Simulation summary

Q: What does vdW-DF give for ferroelectric lithium tantalate (R3c) (remark: doubtful)?
A: The hole mass (harmonic mean over directions) is 2.041 m_e.

Task: estimate the r2SCAN meta-GGA result for dicesium trisulfide (Cmc2₁).
Answer: hole mass (harmonic mean over directions) 3.676 m_e

Task: estimate the DFT (PBEsol) result for ordered In₀.₂₅Al₀.₇₅N (Cm) (uniaxially strained by -1% along [001]) (remark: doubtful).
Answer: hole mass (harmonic mean over directions) 0.879 m_e

Q: What does r2SCAN meta-GGA give for Sr₂HfSnO₆ (P4/mmm) (2 GPa) (remark: doubtful)?
A: The hole mass (harmonic mean over directions) is 1.335 m_e.

Q: What does DFT (PBEsol) give for HfSiO4 (P21) (-1% biaxial strain in the (001) plane) (remark: doubtful)?
A: The hole mass (harmonic mean over directions) is 3.144 m_e.

Task: estimate the rVV10 result for Sr₂SnGeF₈ (P4mm) (using the Ba₂SnGeF₈ cell parameters).
Answer: hole mass (harmonic mean over directions) 3.880 m_e

Q: What does DFT-LDA give for Mg₂SnGeO₄ (Cm) (uniaxially strained by -2% along [100]) (remark: doubtful)?
A: The hole mass (harmonic mean over directions) is 0.651 m_e.

Task: estimate the DFT (PBE) result for ordered Ge₁.₅Sn₁.₅N₄ (Pm) (uniaxially strained by -1% along [001]) (remark: doubtful).
Answer: hole mass (harmonic mean over directions) 1.462 m_e